Formula  Symmetry  Method  Formation energy per atom [eV per atom]
Zr3GeP  P-1  PET-OMAD-S (machine-learned potential)  -0.94